When MgLaGa2 in P4/mmm, No. 123 is calculated with optPBE-vdW (remark: doubtful), the mean Fermi velocity ⟨vF⟩ is 5.314 10⁵ m/s.